{"compound": "isolated Ga adatom on Cu(110)", "method": "r2SCAN+rVV10", "d_min(adatom–Cu) at the saddle point of the lowest-energy hopping path [Å]": 2.32, "elevation above the unadsorbed surface's outermost atom at the activated state of the easiest hop [Å]": 1.21, "Bader charge at the transition state of the lowest-barrier hop [e]": 0.23, "magnitude of the adatom's Hirshfeld magnetic moment (spin only) at the easiest hop's transition state [Bohr magnetons]": 0.00}